Simulation summary

With PBEsol on HSE06 geometries, we obtain for an O vacancy with added Cl (charge +1; 2.1 Å into the amorphous Al2O3 from the interface; nearest its centre are Cl at 0.0 Å, Al at 2.2 Å and Al at 2.4 Å) in a stack of amorphous Al$_2$O$_3$ on the (001) surface of bixbyite In$_2$O$_3$ (remark: atoms' shifts narrowly missed their lab check; one small model of the interface; includes a wider rearrangement of the stack) a defect-induced chemical shift of the oxygen 1s binding energy (initial state, one atom, lower-valued of 2 environments at 3.3 Å from the defect centre) of 0.25 eV and a defect-induced O 1s XPS binding energy shift in the initial-state approximation for the one atom of the higher-valued of 2 types located 3.3 Å from the center of the defect of 0.31 eV.
With PBEsol on HSE06 geometries, we obtain for an O vacancy (charge 0; 0.6 Å into the amorphous InGaZn4O7 from the interface; nearest its centre are Ga at 1.5 Å, Hf at 2.0 Å and Zn at 2.0 Å) in a stack of a-HfO$_2$ on a-InGaZn$_4$O$_7$ (remark: atoms' shifts narrowly missed their lab check; one small model of the interface) a defect-induced O 1s BE shift without final-state effects (mean of 2 atoms 3.0 Å from the defect center, lower signed value of the 2 site types there) of -0.26 eV, a defect-induced O 1s XPS binding energy shift in the initial-state approximation, averaged over the 2 atoms forming the higher-valued of 2 sets located 3.0 Å from the center of the defect of 0.04 eV, an initial-state contribution to the defect-induced Zn 2p binding-energy shift of an atom 3.1 Å from the defect's center of 0.12 eV, a defect-induced chemical shift of the oxygen 1s binding energy (initial state, one atom, lower-valued of 2 environments at 3.2 Å from the defect centre) of -0.04 eV, a defect-induced O 1s XPS binding energy shift in the initial-state approximation for the one atom of the higher-valued of 2 types located 3.2 Å from the center of the defect of 0.06 eV and an initial-state contribution to the defect-induced Hf 4f binding-energy shift of an atom 3.5 Å from the defect's center of 0.00 eV.
Calculations on an O vacancy (charge 0; 4.6 Å into the amorphous SiO2 from the interface; nearest its centre are Si at 1.3 Å, Si at 1.4 Å and O at 2.2 Å) in a stack of monoclinic HfO2(001) on amorphous SiO2 with PBEsol on HSE06 geometries (remark: atoms' shifts narrowly missed their lab check; one small model of the interface) yield a defect-induced O 1s XPS binding energy shift in the initial-state approximation for the one atom of the higher-valued of 2 types located 2.7 Å from the center of the defect of 0.06 eV, an initial-state contribution to the defect-induced Si 2p binding-energy shift of an atom 3.0 Å from the defect's center of 0.00 eV, an initial-state contribution to the defect-induced O 1s binding-energy shift of an atom 3.0 Å from the defect's center of 0.04 eV, an initial-state contribution to the defect-induced O 1s binding-energy shift of an atom 3.1 Å from the defect's center of 0.08 eV, an initial-state contribution to the defect-induced Si 2p binding-energy shift of an atom 3.3 Å from the defect's center of -0.02 eV and an initial-state contribution to the defect-induced Si 2p binding-energy shift of an atom 3.4 Å from the defect's center of 0.02 eV.
With PBEsol on HSE06 geometries, we obtain for a Si vacancy (charge -1; spin moment 1 μB; 1.7 Å into the Si0.75Ge0.25 from the Si0.75Ge0.25/SiO2 interface at the channel's upper face; nearest its centre are O at 1.3 Å, Si at 2.1 Å and Ge at 2.2 Å) in a stack of HfO$_2$/SiO$_2$ on strained Si$_{0.75}$Ge$_{0.25}$(001) with the in-plane lattice constant of Si (remark: atoms' shifts narrowly missed their lab check; one small model of the interface; the alloy is an ordered stand-in; atoms move off their sites) an initial-state contribution to the defect-induced O 1s binding-energy shift of an atom 3.5 Å from the defect's center of -0.08 eV, an initial-state contribution to the defect-induced Si 2p binding-energy shift of an atom 3.6 Å from the defect's center of 0.22 eV, a defect-induced chemical shift of the silicon 2p binding energy (initial state, one atom, lower-valued of 2 environments at 3.7 Å from the defect centre) of -0.26 eV, a defect-induced Si 2p XPS binding energy shift in the initial-state approximation for the one atom of the higher-valued of 2 types located 3.7 Å from the center of the defect of 0.15 eV, an initial-state contribution to the defect-induced Si 2p binding-energy shift of an atom 3.8 Å from the defect's center of -0.18 eV and a defect-induced chemical shift of the silicon 2p binding energy (initial state, one atom, lower-valued of 2 environments at 3.9 Å from the defect centre) of -0.53 eV.
With PBEsol on HSE06 geometries, we obtain for a Si dangling bond (backed by three Si, a centre of the Pb family) with P in place of the Si (charge 0; 0.9 Å into the Si from the interface; nearest its centre are P at 0.0 Å, Si at 2.2 Å and Si at 2.3 Å) in a stack of Si$_4$O$_5$N$_2$/Si(001) stack (remark: atoms' shifts narrowly missed their lab check; one small model of the interface) an initial-state contribution to the defect-induced O 1s binding-energy shift of an atom 3.5 Å from the defect's center of -0.10 eV, an initial-state contribution to the defect-induced Si 2p binding-energy shift of an atom 3.5 Å from the defect's center of -0.02 eV, a defect-induced chemical shift of the silicon 2p binding energy (initial state, one atom, lower-valued of 2 environments at 3.7 Å from the defect centre) of -0.06 eV, a defect-induced Si 2p XPS binding energy shift in the initial-state approximation for the one atom of the higher-valued of 2 types located 3.7 Å from the center of the defect of 0.05 eV, a defect-induced Si 2p BE shift without final-state effects (mean of 2 atoms 3.8 Å from the defect center, lower signed value of the 2 site types there) of 0.01 eV and a defect-induced Si 2p XPS binding energy shift in the initial-state approximation for the one atom of the higher-valued of 2 types located 3.8 Å from the center of the defect of 0.08 eV.
With PBEsol on HSE06 geometries, we obtain for a regular C-C bond with added 2 H (charge +2; 0.1 Å into the 4H-SiC from the interface at the Si face (0001) of 4H-SiC; nearest its centre are C at 1.2 Å, H at 1.8 Å and Si at 1.8 Å) in a stack of polar-face SiO$_2$/4H-SiC interface model 4 (remark: atoms' shifts narrowly missed their lab check; one small model of the interface; a bond of the stack has broken; the named bond stays whole, and another breaks) an initial-state contribution to the defect-induced O 1s binding-energy shift of an atom 5.9 Å from the defect's center of 1.46 eV.
Calculations on an O vacancy with added F (charge +1; 0.1 Å into the amorphous Al2O3 from the interface; nearest its centre are F at 0.0 Å, Al at 1.9 Å and Hf at 2.1 Å) in a stack of a-HfO$_2$ on a-Al$_2$O$_3$ with PBEsol on HSE06 geometries (remark: atoms' shifts narrowly missed their lab check; one small model of the interface; includes a wider rearrangement of the stack; atoms move off their sites) yield an initial-state contribution to the defect-induced O 1s binding-energy shift of an atom 2.9 Å from the defect's center of 0.16 eV, an initial-state contribution to the defect-induced O 1s binding-energy shift of an atom 3.0 Å from the defect's center of 0.12 eV, an initial-state contribution to the defect-induced O 1s binding-energy shift of an atom 3.1 Å from the defect's center of -0.52 eV, an initial-state contribution to the defect-induced Al 2p binding-energy shift of an atom 3.1 Å from the defect's center of 0.32 eV, an initial-state contribution to the defect-induced Al 2p binding-energy shift of an atom 3.2 Å from the defect's center of 0.07 eV and an initial-state contribution to the defect-induced O 1s binding-energy shift of an atom 3.2 Å from the defect's center of -0.78 eV.
Calculations on an O vacancy (charge +2; 2.1 Å into the amorphous Al2O3 from the interface; nearest its centre are Al at 2.2 Å, O at 2.4 Å and O at 2.5 Å) in a stack of a-Al$_2$O$_3$ on a-In$_3$GaZn$_2$O$_8$ with PBEsol on HSE06 geometries (remark: atoms' shifts narrowly missed their lab check; one small model of the interface; includes a wider rearrangement of the stack; atoms move off their sites) yield an initial-state contribution to the defect-induced O 1s binding-energy shift of an atom 3.2 Å from the defect's center of -0.03 eV, a defect-induced chemical shift of the oxygen 1s binding energy (initial state, one atom, lower-valued of 2 environments at 3.3 Å from the defect centre) of 0.11 eV, a defect-induced O 1s XPS binding energy shift in the initial-state approximation for the one atom of the higher-valued of 2 types located 3.3 Å from the center of the defect of 0.19 eV, an initial-state contribution to the defect-induced Al 2p binding-energy shift of an atom 3.4 Å from the defect's center of 0.05 eV and an initial-state contribution to the defect-induced Ga 2p binding-energy shift of an atom 3.4 Å from the defect's center of -0.04 eV.